Simulation summary

compound	space group	theory	result
NiMnP2O7	C2	r2SCAN+U shifted to the HSE06 gap	refractive index at 589 nm at 25° to the c axis 1.71; refractive index at 589 nm in a direction 38° from the a axis 1.73; RI at 589 nm (along b) 1.74
Mg3Rh2IrSn3	P-62m	r2SCAN	ε′(633 nm) 0.76; imaginary permittivity ε″ at 633 nm 15
La5Bi4S	Immm	r2SCAN+rVV10	La 5d contribution to N(EF) in states per eV per La atom 0.45; La 4f contribution to N(EF) in states per eV per La atom 0.068; Bi 6s contribution to N(EF) in states per eV per Bi atom 0.002; Bi 6p contribution to N(EF) in states per eV per Bi atom 0.093; S 3p contribution to N(EF) in states per eV per S atom 0.027
VRhPt2	Ama2	r2SCAN	avg. Bader vol. (V) 9.0 Å³; avg. Bader vol. (Rh) 14.7 Å³; avg. Bader vol. (Pt) 16.7 Å³
CaRh2P2	P3221	r2SCAN	CBM effective mass 0.48 m₀
AgAu5Si	P4/mmm	r2SCAN	imaginary part of the interband dielectric function at 3 eV 7.0; imaginary part of the interband dielectric function at 5 eV 4.4
LaTiS3	Pnma	r2SCAN	net magnetization 0.00 μ_B/atom
GaI (gallium monoiodide)	I4/mmm	r2SCAN+rVV10	Ga 4s orbital occupancy per atom 1.8; band center ε_4s − E_VBM of occupied Ga states -4.20 eV; Ga 4p orbital occupancy per atom 1.2; I 5p orbital occupancy per atom 5.1; band center ε_5p − E_VBM of occupied I states -2.73 eV
C6H4IN3	P21/c	r2SCAN+rVV10	energy above the ground-state hull 394 meV/atom; cohesive energy per atom 4.93 eV/atom; ρ 2.48 g/cc; formation energy with SOC 0.174 eV/atom
BaCa2Ag2In2	R-3m	r2SCAN	reflectance trough wavelength 440 nm; reflectance at the dip 35 %
CaRhIn2	Cmcm	r2SCAN	formation energy from the elements -0.63 eV/atom
Rb4BiF	Cmcm	r2SCAN+rVV10	electron effective mass for density of states calculations 0.14 m₀; effective density of states in the conduction band at 300 K 1.4e+18 cm^-3; energy separation to the next conduction band 1.03 eV; hole effective mass mp* 1.2 m₀; density-of-states mass md* for holes 1.4 m₀; valence band effective density of states Nv at 300 K 4.3e+19 cm^-3
ScTi2Co9	R-3m	r2SCAN	distance between nearest cobalt atoms 2.33 Å; NN Ti–Co separation 2.71 Å; NN Sc–Co separation 2.75 Å
Sr2Pd4SnSb3	P-4m2	r2SCAN	principal component of the electric field gradient at the strontium site 1.43 ×10²¹ V/m²; EFG asymmetry (Sr) 0.69; absolute value of eQV_zz/h at the strontium nucleus 10.5 MHz; highest nuclear quadrupole resonance frequency of strontium 1.68 MHz; principal component of the electric field gradient at the tin site -16.9 ×10²¹ V/m²; EFG asymmetry (Sn) 0.00
La8PtGa2	C2/m	r2SCAN	imaginary part of the interband dielectric function at 3 eV 10; imaginary part of the interband dielectric function at 5 eV 5.6
La6MgSn2S14	P3	HSE06	computed Eg 3.04 eV
Th2Zn	I4/mcm	r2SCAN	bulk modulus 70 GPa
PbSO3 (lead sulfite)	Pnma	r2SCAN	electron effective mass for density of states calculations 3.5 m₀; effective density of states in the conduction band at 300 K 1.6e+20 cm^-3; energy separation to the next conduction band 0.00 eV; hole effective mass mp* 4.7 m₀; density-of-states mass md* for holes 7.5 m₀; valence band effective density of states Nv at 300 K 5.1e+20 cm^-3
Mg4RhPt	C2/m	r2SCAN	computed Eg 0.00 eV
K8ZnTl10	P4/nnc	HSE06	computed smallest direct band-gap energy Eg,dir 0.35 eV
Y12Cu6Bi	Im-3	r2SCAN	net magnetization 0.06 μ_B/atom
Cs2USb2S6	C2/m	r2SCAN+rVV10	Cs 5p orbital occupancy per atom 6.0; band center ε_5p − E_VBM of occupied Cs states -7.75 eV; U 6d orbital occupancy per atom 2.9; U 5f orbital occupancy per atom 2.8; band center ε_5f − E_VBM of occupied U states -1.34 eV; Sb 5s orbital occupancy per atom 1.8
K2PuSnBr8	P2/m	r2SCAN+rVV10 shifted to the HSE06 gap	high-frequency dielectric constant 19.5; index of refraction n for 589 nm light 2.02; birefringence Δn at long wavelengths 4.878; birefringence (λ = 589 nm) 0.112; photon energy at which the direct absorption coefficient reaches 1 μm⁻¹ 0.16 eV; computed absorption onset relative to the band gap 0.04 eV
AgZnF3	R-3	HSE06	computed smallest direct band-gap energy Eg,dir 3.36 eV; computed E_gap with SO coupling 3.29 eV